DFT results

diffusion of boron along the Σ5 (310)[001] symmetrical tilt grain boundary in body-centered cubic tungsten / PBEsol (remark: the same calculation in r2SCAN missed its lab check) / segregation energy from its most stable site in bulk W (negative if bound): -4.24 eV